a HfO2(101) (P4_2/nmc)/BaPdS2(110) (Cmcm) stack was studied in r2SCAN+rVV10 with HSE06 band edges, where its valence-band edge of the film above that of the substrate equals -2.90 eV and its conduction-band edge of the film above that of the substrate equals 2.20 eV.